DFT results

| Compound | Symmetry | System | Theory | Remark | Result |
|---|---|---|---|---|---|
| β-silicon nitride | P63/m | gallium-on-silicon substitution, net charge -1 e | r²SCAN | such values missed their lab check | initial-state chemical shift of the N 1s binding energy with respect to the defect-free host, averaged over 4 atoms located 1.9 Å from the center of the defect -1.21 eV; initial-state chemical shift of the nitrogen 1s binding energy for one atom 3.1 Å from the centre of the defect, referenced to the perfect lattice -0.43 eV; initial-state chemical shift of the nitrogen 1s binding energy for one atom 3.3 Å from the centre of the defect, referenced to the perfect lattice -0.46 eV; initial-state chemical shift of the nitrogen 1s binding energy for one atom 3.4 Å from the centre of the defect, referenced to the perfect lattice -0.43 eV |
| 2H-aluminum nitride | - | hafnium-on-aluminum substitution, net charge +1 e | r²SCAN | such values missed their lab check | initial-state ΔEB(N 1s) w.r.t. perfect crystal (avg. of 3 atoms at r = 2.0 Å from defect center, lower-valued of 2 site types at this r) 0.80 eV; N 1s BE(defective) − BE(pristine), initial state only, single atom, higher-valued of 2 kinds of site at 2.0 Å from the defect centre 0.96 eV; initial-state chemical shift of the nitrogen 1s binding energy for one atom 2.9 Å from the centre of the defect, referenced to the perfect lattice 0.92 eV |
| hexagonal gallium nitride | - | complex of a nitrogen vacancy and a boron-on-gallium substitution, net charge +1 e | r²SCAN | such values missed their lab check | initial-state chemical shift of the N 1s binding energy with respect to the defect-free host, averaged over 3 atoms located 2.0 Å from the center of the defect 0.85 eV; initial-state chemical shift of the N 1s binding energy with respect to the defect-free host, averaged over 3 atoms located 3.3 Å from the center of the defect 0.46 eV; initial-state chemical shift of the N 1s binding energy with respect to the defect-free host, averaged over 2 atoms located 3.4 Å from the center of the defect 0.45 eV; initial-state chemical shift of the nitrogen 1s binding energy for one atom 4.0 Å from the centre of the defect, referenced to the perfect lattice 0.27 eV |